According to DFT (r2SCAN), Si substituting for Sb in Ca3InNSb2 (space group Immm) (1 in 10) has a N(E) within ~0.4 eV of E<sub>F</sub> of 0.254 states/eV per atom.

According to hybrid DFT (HSE06), Sn substituting for Nb in a sheet of PdNb<sub>2</sub>Te<sub>6</sub> (1 out of 6) has a N(E) within ~0.4 eV of E<sub>F</sub> of 0.229 states/eV per atom.

According to SCAN, a neutral Pd-on-Ag antisite in V<sub>2</sub>PdAgS<sub>4</sub> (space group No. 164) (32 atoms/cell) has a N(E) within ~0.4 eV of E<sub>F</sub> of 0.462 states/eV per atom.

According to DFT (PBEsol), P substituting for S (3-fold site) in HfSnS<sub>2</sub>Se<sub>2</sub> (space group No. 5) (1 out of 8) has a N(E) within ~0.4 eV of E<sub>F</sub> of 0.182 states/eV per atom.

According to DFT (r2SCAN), Ta substituting for Y (site 2 of 2) in Y<sub>3</sub>Pd<sub>12</sub>In (space group No. 123) (1 out of 6) has a N(E) within ~0.4 eV of E<sub>F</sub> of 0.458 states/eV per atom.

At the DFT-LDA level, Ca substituting for Sr (12-fold site) in Ba<sub>11</sub>Sr<sub>3</sub> (space group No. 12) (1 out of 6) shows a N(E) within ~0.4 eV of E<sub>F</sub> of 1.822 states/eV per atom.

According to hybrid DFT (HSE06), Pb substituting for Ge (site 2 of 2) in SrCaRh<sub>2</sub>Ge<sub>2</sub> (space group No. 99) (with 12.5% lead) has a N(E) within ~0.4 eV of E<sub>F</sub> of 0.428 states/eV per atom.

At the DFT (r2SCAN) level, Mo substituting for Hf in ScHfP<sub>2</sub> (space group No. 141) (1 out of 8) shows a N(E) within ~0.4 eV of E<sub>F</sub> of 0.313 states/eV per atom.

At the hybrid DFT (HSE06) level, a neutral Hf-on-Te antisite in Hf3Te (space group P1) (32-atom cell) shows a N(E) within ~0.4 eV of E<sub>F</sub> of 0.515 states/eV per atom.

At the rev-vdW-DF2 level, a neutral Ti interstitial in TiNb<sub>2</sub>WC<sub>2</sub> (space group No. 6) (24 atoms/cell) shows a N(E) within ~0.4 eV of E<sub>F</sub> of 0.503 states/eV per atom.

At the DFT (PBEsol) level, HfMnPd<sub>6</sub> (space group No. 194) shows a N(E) within ~0.4 eV of E<sub>F</sub> of 0.681 states/eV per atom, a degree of spin polarisation around E<sub>F</sub> of 15.53 % and a maximum local spin moment of 3.849 Bohr magnetons.

At the DFT-LDA level, a neutral Ge vacancy (site 1 of 7) in Sn<sub>2</sub>Ge<sub>7</sub>C<sub>3</sub> (space group No. 8) (48 atoms/cell) shows a N(E) within ~0.4 eV of E<sub>F</sub> of 0.167 states/eV per atom.

According to DFT (r2SCAN), Ag substituting for Ni (site 3 of 4) in Fe<sub>3</sub>Co<sub>2</sub>Ni<sub>7</sub> (space group No. 6) (1 out of 14) has a N(E) within ~0.4 eV of E<sub>F</sub> of 0.586 states/eV per atom, a degree of spin polarisation around E<sub>F</sub> of -51.63 %, a total spin magnetic moment of the cell of 33.47 Bohr magnetons and a maximum local spin moment of 3.069 Bohr magnetons.

According to rVV10, In substituting for Ge (next to 6 Se) in Sn<sub>2</sub>Ge<sub>2</sub>SSe<sub>7</sub> (space group No. 1) (1 out of 4) (remark: doubtful: it relaxed to a cell whose proportions differ from the given one's by over 8%) has a N(E) within ~0.4 eV of E<sub>F</sub> of 0.500 states/eV per atom.

At the DFT (PBEsol) level, Li substituting for Cu (site 1 of 4) in Cu<sub>10</sub>Sn<sub>3</sub> (space group No. 176) (1 out of 20) shows a N(E) within ~0.4 eV of E<sub>F</sub> of 0.223 states/eV per atom.

According to hybrid DFT (HSE06), a neutral La vacancy in LaScPd<sub>2</sub> (space group No. 123) (32 atoms/cell) has a N(E) within ~0.4 eV of E<sub>F</sub> of 0.585 states/eV per atom.

According to r2SCAN+D3(BJ)-ATM, a neutral Pd-on-Zn antisite in RhPdZnGa (space group No. 99) (32 atoms/cell) has a N(E) within ~0.4 eV of E<sub>F</sub> of 0.290 states/eV per atom.

At the hybrid DFT (HSE06) level, a neutral Zr vacancy in ZrTi3Au4 (space group P4mm) (32-atom cell) shows a N(E) within ~0.4 eV of E<sub>F</sub> of 0.518 states/eV per atom.

According to hybrid DFT (HSE06), Zr<sub>3</sub>S (space group No. 1) has a N(E) within ~0.4 eV of E<sub>F</sub> of 0.586 states/eV per atom.

According to hybrid DFT (HSE06), Sr substituting for La in LaYIn<sub>6</sub> (space group No. 123) (1 out of 4) has a N(E) within ~0.4 eV of E<sub>F</sub> of 0.397 states/eV per atom.

At the r2SCAN+SOC level, UReB<sub>3</sub> (space group No. 194) shows a N(E) within ~0.4 eV of E<sub>F</sub> of 0.674 states/eV per atom.

At the DFT (r2SCAN) level, a neutral S-on-Cr antisite in Cr<sub>2</sub>AgS<sub>4</sub> (space group No. 141) (28 atoms/cell) shows a N(E) within ~0.4 eV of E<sub>F</sub> of 0.325 states/eV per atom, a degree of spin polarisation around E<sub>F</sub> of 60.58 %, a total spin magnetic moment of the cell of 18.23 Bohr magnetons and a maximum local spin moment of 2.891 Bohr magnetons.

According to rMS-RPBEl, a neutral Rh vacancy in ScRhIn5 (space group P4/mmm) (28-atom cell) has a N(E) within ~0.4 eV of E<sub>F</sub> of 0.387 states/eV per atom.

At the WC level, Fe substituting for Ni (site 2 of 3) in Co<sub>3</sub>Pd<sub>2</sub>Ni<sub>3</sub> (space group No. 156) (with 16.7% iron) shows a N(E) within ~0.4 eV of E<sub>F</sub> of 1.169 states/eV per atom, a degree of spin polarisation around E<sub>F</sub> of -63.72 %, a total spin magnetic moment of the cell of 17.54 Bohr magnetons and a maximum local spin moment of 2.576 Bohr magnetons.

At the DFT (PBEsol) level, a neutral Ni interstitial in Ni<sub>2</sub>AgTe<sub>3</sub> (space group No. 164) (36 atoms/cell) shows a N(E) within ~0.4 eV of E<sub>F</sub> of 0.415 states/eV per atom.

According to DFT (r2SCAN), Rh substituting for Ir (site 1 of 3) in MgSc<sub>6</sub>Ir<sub>5</sub> (space group No. 12) (1 out of 10) has a N(E) within ~0.4 eV of E<sub>F</sub> of 0.348 states/eV per atom.

At the DFT (r2SCAN) level, C substituting for N (site 2 of 2) in Ga6N2PAs3 (space group P1) (1 in 4) shows a N(E) within ~0.4 eV of E<sub>F</sub> of 0.121 states/eV per atom.

According to SCAN+rVV10, Po substituting for Te (next to 4 Ag and 2 Sb) in Ag<sub>3</sub>SbTe<sub>4</sub> (space group No. 12) (1 out of 12) has a N(E) within ~0.4 eV of E<sub>F</sub> of 0.418 states/eV per atom.

According to DFT-LDA, a neutral Cs vacancy in Cs<sub>2</sub>NbBr<sub>2</sub>I<sub>4</sub> (space group No. 139) (36 atoms/cell) has a N(E) within ~0.4 eV of E<sub>F</sub> of 0.791 states/eV per atom.

According to hybrid DFT (HSE06), a neutral Au vacancy (12-fold site) in MgAu<sub>6</sub> (space group No. 123) (28 atoms/cell) has a N(E) within ~0.4 eV of E<sub>F</sub> of 0.246 states/eV per atom.

According to N12, Mn substituting for Ti (12-fold site) in Ti5Te4 (space group I4/m) (20% Mn) has a N(E) within ~0.4 eV of E<sub>F</sub> of 0.757 states/eV per atom, a degree of spin polarisation around E<sub>F</sub> of 10.67 %, a total spin magnetic moment of the cell of 1.606 Bohr magnetons and a maximum local spin moment of 1.915 Bohr magnetons.

At the HISS level, a neutral Zn interstitial in ZnNi<sub>2</sub>Se<sub>4</sub> (space group No. 141) (28 atoms/cell) (remark: doubtful: a label or description may not fit the structure that was computed) shows a N(E) within ~0.4 eV of E<sub>F</sub> of 0.392 states/eV per atom.